- AlAgOSe (space group Pmm2, No. 25), pressurized to 1 GPa: PBE+D3(BJ) distance from silver to the furthest atom in its first coordination sphere 2.893 angstrom, volume change -4.169 %